First-principles data

r2SCAN gives BeGeNa2P2 [P3m1, no. 156] a hole mass (harmonic mean over directions) of 0.712 m_e and a median energy of the optical transitions of 4.160 eV. PBEsol predicts that ordered LiIn0.5Al0.5Se0.75S1.25 [P1, no. 1] ((100) biaxial strain, ε = +1%) has a hole mass (harmonic mean over directions) of 0.613 m_e, an energy relative to the unstrained cell of 0.995 meV/atom and a mean in-plane stress, positive in tension of 0.794 GPa. r2SCAN+rVV10 predicts that AgCrP2S6 [P2/c] (+2.4% uniaxial strain along [001], other dimensions held) (remark: not the ground state; doubtful) has a hole mass (harmonic mean over directions) of 0.993 m_e. MS2 gives Ga2Se2Te [I41md, no. 109] (+1% (100) biaxial strain, out-of-plane dimension fixed) a hole mass (harmonic mean over directions) of 0.508 m_e, an energy relative to the unstrained cell of 0.879 meV/atom and a mean in-plane stress, positive in tension of 0.579 GPa. HSE06 predicts that a sheet of Ge2Bi2Se5 (remark: doubtful) has a hole mass (harmonic mean over directions) of 1.030 m_e. optB88-vdW gives BiGeNaTe3 [P3m1, no. 156] a hole mass (harmonic mean over directions) of 0.452 m_e. PBEsol+D3 gives carbon dioxide [P42/mnm, no. 136] (at 4 GPa) (remark: doubtful) a hole mass (harmonic mean over directions) of 2.198 m_e. r2SCAN+D3(BJ) gives C4H8N3O4As [P1, no. 1] (at 1 GPa) (remark: doubtful) a hole mass (harmonic mean over directions) of 4.918 m_e. r2SCAN predicts that 2H-barium nickelate [P63/mmc, no. 194] ((0001) biaxial strain, ε = -2%) has a hole mass (harmonic mean over directions) of 1.802 m_e and a mean in-plane stress, positive in tension of -5.058 GPa. HSE06 gives HgTa2O6 [P42/mnm] (remark: doubtful) a hole mass (harmonic mean over directions) of 1.393 m_e. r2SCAN predicts that CuF4Pb [C2/m, no. 12] has a hole mass (harmonic mean over directions) of 1.728 m_e, a shear modulus (Hill average) of 21.27 GPa, a Young's modulus (Hill average) of 56.04 GPa, a largest spin moment on one atom of 0.740 μB, a Poisson's ratio (Hill average) of 0.318 and a longitudinal speed of sound in a polycrystal of 3.549 km/s. r2SCAN gives BaLa2MgS5 [I4/mcm, no. 140] (+1% [110] uniaxial strain) a hole mass (harmonic mean over directions) of 0.756 m_e, an energy relative to the unstrained cell of 0.636 meV/atom and a uniaxial stress, positive in tension of 0.872 GPa. LDA predicts that Cs4O4Sn [C2/m, no. 12] (remark: doubtful) has a hole mass (harmonic mean over directions) of 3.522 m_e. MS-PBEl gives Cs2I6Np [Fm-3m, no. 225] (remark: doubtful) a hole mass (harmonic mean over directions) of 3.341 m_e. PBEsol predicts that KOTl [C2/m, no. 12] has a hole mass (harmonic mean over directions) of 1.513 m_e. rev-vdW-DF2 gives BrH3LiN [P21, no. 4] (using the LiH3NI cell parameters) a hole mass (harmonic mean over directions) of 2.049 m_e. EV93 predicts that AlAuSe4Sn [I-4, no. 82] (remark: doubtful) has a hole mass (harmonic mean over directions) of 0.736 m_e. GLLB-SC gives strontium metatantalate [P-31m, no. 162] ((10-10) biaxial strain, ε = +2.4%) (remark: doubtful) a hole mass (harmonic mean over directions) of 1.759 m_e. HSE06+D3(BJ) gives C8H7BrO2Ru [P-1, no. 2] (remark: doubtful) a hole mass (harmonic mean over directions) of 7.765 m_e. HSE06+D3(BJ) predicts that C6H11F6N2P [P21/c, no. 14] (at 2 GPa) (remark: doubtful) has a hole mass (harmonic mean over directions) of 6.305 m_e. LDA gives BeCdSi2As4 [I-4] a hole mass (harmonic mean over directions) of 0.181 m_e. r2SCAN predicts that rubidium dibromoiodide [R-3m, no. 166] (+1.2% [0001] uniaxial strain) has a hole mass (harmonic mean over directions) of 2.117 m_e, an energy relative to the unstrained cell of 0.197 meV/atom and a uniaxial stress, positive in tension of 0.090 GPa. HSE06 gives Na2MgCl2Br2 [Cmmm] (remark: doubtful) a hole mass (harmonic mean over directions) of 1.825 m_e. r2SCAN+rVV10 gives C10H22Cl4Se2Sn [C2/c] (at 2 GPa) (remark: doubtful) a hole mass (harmonic mean over directions) of 4.881 m_e. BEEF-vdW predicts that C10H4Cl5NO2S [P-1] (-3% uniaxial strain along [001], other dimensions held) (remark: doubtful) has a hole mass (harmonic mean over directions) of 4.595 m_e. LAK gives Cs2I5Sc [P4/mmm, no. 123] (+1.5% [001] uniaxial strain) (remark: doubtful) a hole mass (harmonic mean over directions) of 0.889 m_e. mBEEF gives AsCoO4 [P2/m, no. 10] (remark: doubtful) a hole mass (harmonic mean over directions) of 3.751 m_e. MGGAC predicts that ordered Rb0.5K0.5PbP [P3m1, no. 156] (using the RbKPb2As2 cell parameters) has a hole mass (harmonic mean over directions) of 0.638 m_e. HSE06 gives AuGeInS2Se2 [C2, no. 5] (uniaxial ε_[100] = +1.6%, ε⊥ = 0) (remark: doubtful) a hole mass (harmonic mean over directions) of 1.309 m_e. r2SCAN predicts that YScIn2N4 [R3m] (+3% biaxial strain in the (0001) plane, other dimensions held) has a hole mass (harmonic mean over directions) of 0.672 m_e and a mean in-plane stress, positive in tension of 12.16 GPa. r2SCAN+D3(BJ)-ATM+SOC predicts that xenon [P63/mmc, no. 194] (at 1.5 GPa) has a hole mass (harmonic mean over directions) of 0.992 m_e. PBEsol gives NiPt2Si3Ti3 [P3m1, no. 156] (+1% [11-20] uniaxial strain) a hole mass (harmonic mean over directions) of 1.690 m_e, an energy relative to the unstrained cell of 0.959 meV/atom and a uniaxial stress, positive in tension of 2.093 GPa.